Be4ZnCdSe6 (space group P1) | MACE-MPA-0 (machine-learned potential) | compression modulus 67 GPa